We ran r2SCAN on HSE06 geometries on the vacancy-gallium pair (Va(O)–Ga(Zr)) in monoclinic ZrO2 (P21/c, no. 14) (charge -2, spin 1/2, on the O site with 3 Zr at a mean 2.09 Å, about C1 symmetry, nucleus: Zr with 7 O at 2.04 to 2.27 Å, 3.46 Å from the atom with the most spin) (remark: not checked against measurements) and found that its quadrupolar coupling constant of ⁹¹Zr is -26.0 MHz.